Q: What does DFT-PBEsol give for Y-substituted polar orthorhombic ZrO2 with Y on 6.25% of cation sites and 1.56% of the O sites vacant to compensate it ((001) thin film, in-plane biaxial strain +1%, one Zr30Y2O63 quasirandom supercell, homogeneous ferroelectric switching with the path passing through the tetragonal polymorph) (remark: the same calculation in r2SCAN+rVV10 missed its lab check; the tetragonal structure is no minimum here, so the path may pass by others; real films switch at far lower fields)?
A: The intrinsic coercive field from max. dE/dP along the path, forward switching is 7.8 MV/cm and the E_c (intrinsic, max. path slope, backward) is 6.6 MV/cm.

Q: What does detailed balance with unit sticking on rev-vdW-DF2 give for surface-bound SiClI3 on silicon-terminated C54-TiSi2(111) (remark: this method missed its lab check on binding energies)?
A: The lg(k_des/s⁻¹) at T = 200 °C is 10.2, the lg(k_des/s⁻¹) at T = 300 °C is 11.3 and the lg(k_des/s⁻¹) at T = 400 °C is 12.1.

Q: What does rev-vdW-DF2 give for H2O* on Al/Ir-terminated IrAl(110) (remark: this method missed its lab check)?
A: The ΔE_ads (negative for stable adsorption) is -0.60 eV.

Q: What does ωB97M-V/SMD//B3LYP-D4 with no outer waters give for the aqueous conversion of [FeCl(OH)(H2O)4]⁺ (octahedral, sextet) to [FeCl(OH)(H2O)3]⁺ (trigonal bipyramidal, sextet) (H₂O(l) used to balance the equation) (remark: not checked against measurements)?
A: The change in standard Gibbs free energy at 25 °C is 13.7 kJ mol⁻¹.

Q: What does ωB97X-D3(BJ) give for the gas-phase reaction HfI4 + SiH3OSiOSiH3 → Hf(SiI(OSiH3)2)I3 (second reactant: a molecular model of a twofold Si, which is a silylene; surface modeled: silica)?
A: The bond length r(Hf–I) (reactant 1, reacting bond) is 2.64 angstrom, the MBO of the reacting Hf–I bond in reactant 1 is 1.26 and the Hf Hirshfeld charge (first reactant) is 0.39 e.

Task: estimate the DFT-PBEsol result for Bi on Rh's site at the 1/2⟨110⟩ 60° dislocation in Rh (Fm-3m) (Burgers vector 1/2⟨110⟩, line along ⟨110⟩, glide plane (111), one defect per 8.0 Å of line).
Answer: shortest interatomic distance to Bi at the core 2.67 angstrom, Löwdin Q(Bi), core site 0.07 e, distance r from the core center, most stable site 3.0 angstrom and ΔV/V (Voronoi) of its most favorable site in the clean core 7.3 %

Q: What does DFT-HSE06 give for substitutional F on the O site (F_O) in m-hafnium(IV) oxide (4e Wyckoff site with mixed coordination by hafnium (3) and oxygen (1), ⟨d⟩ = 2.19 Å over all neighbours) (remark: this method missed its lab check)?
A: The upper limit of the stable charge-state range is 1 e.

Q: What does rev-vdW-DF2 give for a pseudomorphic Ag film on Pd(100) (remark: the same calculation in r2SCAN+rVV10 missed its lab check on wetting; the program warned about an electronic state)?
A: The energy cost per film atom of growing monolayer 1 from strain-free bulk metal (negative when wetting is favoured) is -0.42 eV, the film growth energy per atom for monolayer 2, referenced to the relaxed bulk metal is 0.00 eV, the formation energy of the first monolayer per unit area, from the bulk metal and the bare substrate is -0.87 J/m², the E_b per atom at 1 ML vs. free atoms (positive = bound) is 3.18 eV and the burial energy per atom of the first monolayer, below the substrate's top layer is 0.33 eV.

Task: estimate the transition-state theory with Eckart tunneling on PW6B95-D3(BJ)//ωB97X-D3(BJ) result for the gas-phase reaction HfCpCl3 + Si(OCH3)(OSiH3)3 → Hf(OSi(OSiH3)3)Cl3 + cyclo[CH(CH3)CHCHCHCH] (second reactant: a molecular model of a methoxy group; surface modeled: silica) (remark: not checked against measurements; another of the model's groups binds in the highest saddle, which may lie too low).
Answer: common logarithm of the high-pressure limiting rate coefficient in cm³ molecule⁻¹ s⁻¹ at 100 °C -49.9, common logarithm of the high-pressure limiting rate coefficient in cm³ molecule⁻¹ s⁻¹ at 200 °C -43.1, common logarithm of the high-pressure limiting rate coefficient in cm³ molecule⁻¹ s⁻¹ at 300 °C -38.7 and common logarithm of the high-pressure limiting rate coefficient in cm³ molecule⁻¹ s⁻¹ at 400 °C -35.5

Task: estimate the PBE0-D3(BJ)//ωB97X-D3(BJ) result for gaseous Ga(CH2tBu)Cl2 (name: dichloro(neopentyl)gallium).
Answer: IE_v 9.98 eV

Task: estimate the DFT-HSE06 result for interstitial H near the interface of HfO2 on In-terminated InP(001) (0.1 Å into the amorphous HfO2 from interface 2, the lower cation-terminated (001) face of InP against HfO2, bonded to 1 O at charge +1, bonded to 1 O at charge -1) (remark: one site in one model; includes a wider rearrangement of the stack; the H stays a proton, with its electrons on the stack's own atoms; this method missed its lab check).
Answer: effective Hubbard correlation energy U of the defect at charge 0 -0.75 eV

Q: What does DFT-r2SCAN give for an ordered alloy with Fe on 1 of 8 Al sites in AlN (P63mc) (wurtzite structure, neutral Al7FeN8 cell of symmetry P3m1, in tension along [0001], other stresses relaxed)?
A: The ε_trans along [2-1-10] at ε_axial = +15% is -1.6 % and the ε_trans along [2-1-10] at ε_axial = +17.5% is -1.5 %.

Task: estimate the LAK on r2SCAN geometries result for an O atom (bonded to 1 In and 2 Ga; 3.12 Å from the defect) at interstitial H (charge -1; as H on metal; nearest metals Ga at 1.5 Å, Zn at 2.5 Å, In at 2.6 Å, Zn at 2.9 Å and In at 3.3 Å) in InGaZnO4 (amorphous, quench rate = 270 K/ps) (remark: such values missed their lab check; a learned potential made the glass; usually not the lowest form at this charge).
Answer: C_Q(¹⁷O) 5.09 MHz

Task: estimate the PW6B95-D3(BJ)//ωB97X-D3(BJ) result for the addition reaction MoO2Cl2 + N2H4 → MoO(NH2NH)(OH)Cl2 in the gas phase (remark: not checked against measurements).
Answer: enthalpy of reaction at 298 K -34.1 kJ mol⁻¹

Q: What does transition-state theory with Eckart tunneling on ωB97M-V//ωB97X-D3(BJ) give for the gas-phase protolysis Ru(C2H5)Cp(CO)2 + HCOOH → Ru(HCOO)Cp(CO)2 + C2H6 (remark: this method missed its lab check on rates; one step's saddle wasn't found in DFT)?
A: The common logarithm of the high-pressure limiting rate coefficient in cm³ molecule⁻¹ s⁻¹ at 100 °C is -29.0, the common logarithm of the high-pressure limiting rate coefficient in cm³ molecule⁻¹ s⁻¹ at 200 °C is -26.0, the common logarithm of the high-pressure limiting rate coefficient in cm³ molecule⁻¹ s⁻¹ at 300 °C is -24.1 and the common logarithm of the high-pressure limiting rate coefficient in cm³ molecule⁻¹ s⁻¹ at 400 °C is -22.6.

Task: estimate the TASK result for a-HfO2/a-InGaZn4O7 interface with a nearby oxygen vacancy (at a depth of 2.7 Å in amorphous InGaZn4O7 from interface 1) (remark: one site in one model; shallow levels aren't counted; includes a wider rearrangement of the stack; a lower structure may be missing).
Answer: stable charge state at the a-InGaZn4O7 VBM 2 e and stable charge state with the Fermi level at the conduction band minimum of a-InGaZn4O7 0.00 e

Q: What does TASK give for near-interface V_O in a HfO2/SiO2/Si(110) heterostructure (amorphous HfO2 side of the first SiO2/HfO2 boundary, interface 2, depth 2.9 Å, site coordinated to 4 Hf) (remark: one site in one model; one charge is only metastable; the glass itself may hold the carrier; the defect moves or rebonds away from this site; a nearby site is lower; a lower state of another sort isn't counted; a lower structure may be missing; the same calculation in HSE06 missed its lab check)?
A: The (+2/0) charge transition level above the Si VBM is 1.94 eV.

Q: What does DFT-r2SCAN give for V_O in a-In-Ga-Zn-O (In:Ga:Zn = 1:4:1) (averaged over oxygen sites bound to 2 indium, 1 gallium and 1 zinc atoms) (remark: a learned potential made the glass; not checked against measurements)?
A: The energy relative to the average O site, charge +2 is -0.11 eV.

Q: What does B2GP-PLYP-D3(BJ)//ωB97X-D3(BJ) give for the gas-phase dissociative ionization e⁻ + HfClBr2 → HfBr2 + Cl⁺ + 2 e⁻ (remark: not checked against measurements)?
A: The thermochemical threshold at 0 K is 18.09 eV.

Q: What does ωB97X-D3(BJ) give for gaseous Co(CO)⁺ (triplet, cation of: carbonylcobalt)?
A: The ZPE is 0.204 eV.

Task: estimate the B3LYP-D4/C-PCM result for the intermediate in the aqueous cleavage of the Si-B bond of Si(OH)3-BH3⁻ (a cluster model of boron-doped silicon) by HF2⁻ (3 further explicit waters, etchant at 1 mol/L, direct path with no adduct; at this point: with the bond whole) (remark: continuum solvation is poor at so high a charge).
Answer: length of the Si–B bond to the leaving group 2.364 angstrom

Q: What does r2SCAN-D4//ωB97X-D3(BJ) give for the gas-phase dissociative electron attachment e⁻ + SbO(OH)2 → Sb(OH)2⁻ + O (remark: not checked against measurements)?
A: The thermochemical threshold at 0 K is 2.46 eV.

Q: What does RPBE//rev-vdW-DF2 give for Al(CH3)F2* dissociation into AlF2* and CH3* on the Al/Ni-terminated NiAl(110) surface?
A: The activation energy from the adsorbed reactant is 0.91 eV and the saddle-point energy with respect to the gaseous reactant is -0.08 eV.

Task: estimate the DFT-r2SCAN result for Ga-substituted polar orthorhombic Hf0.5Zr0.5O2 with Ga on 6.25% of cation sites and 1.56% of the O sites vacant to compensate it (lattice-matched to the polar phase's (001) plane under +2% biaxial strain, own minimum-energy orientation, cation disorder from a single Hf15Zr15Ga2O63 SQS) (remark: not checked against measurements).
Answer: short lattice constant of the pseudocubic cell 4.987 angstrom, intermediate pseudocubic lattice parameter 5.139 angstrom and longest pseudocubic lattice constant 5.369 angstrom